DFT results

| Crystal | Space group | Theory | Calculated bandgap energy [eV] | measured |
|---|---|---|---|---|
| monoclinic Cu4TiGeSe6 | #8 | HSE06 | 0.68 | - |
| rhombohedral CaPdAlSi | #160 | LDA | 0.00 | - |
| cubic TaFe4Zn | #216 | LDA | 0.00 | - |
| Cd2Ga2O5 | R3m | HSE06 | 1.35 | - |
| CsCl-type HfRh | - | PBEsol+DMFT | 0.00 | HfRh (phase not stated): band gap = 0 eV (a metal, no gap) |
| β-cristobalite SiO2 | I-42d | GW (G0W0 from r2SCAN) | 9.06 | SiO2 (quartz, P3121): band gap = 9.0 eV (approximate) |
| monoclinic TiCl2Br2 | #13 | GLLB-SC | 3.31 | - |
| orthorhombic CrMnAs2 | #31 | LDA | 0.00 | - |